1. S₃TeZn₄ [I-42m]: Stillinger-Weber (force field) bulk modulus 85 GPa
2. Ag₄Se₅Sn [I4/m]: DFT-PBEsol bulk modulus 76 GPa
3. AgBHg₂Se₄ [I-4]: PET-MAD-S 1.6 (machine-learned potential) bulk modulus 59 GPa
4. Ba4V2Se5S3 [P1]: PET-OMat-S (machine-learned potential) bulk modulus 27 GPa